Hf3Zr3TiN8 (R-3m) by r2SCAN meta-GGA => mean Bader charge (Hf) 2.22 e, mean Bader charge (Zr) 2.09 e, mean Bader charge (Ti) 1.98 e, mean Bader charge (N) -1.86 e
NbPd9Bi2 (P4/mmm) by r2SCAN meta-GGA => mean Bader charge (Nb) 1.56 e, mean Bader charge (Pd) -0.30 e, mean Bader charge (Bi) 0.56 e
Cr3Fe2Si2 (R3m) by r2SCAN meta-GGA => mean Bader charge (Cr) 0.36 e, mean Bader charge (Fe) -0.36 e, mean Bader charge (Si) -0.18 e
hexagonal Y-Mg-Ga compound YMg<sub>2</sub>Ga<sub>6</sub> (P6/mmm) by r2SCAN meta-GGA => mean Bader charge (Y) 1.43 e, mean Bader charge (Mg) 1.56 e, mean Bader charge (Ga) -0.76 e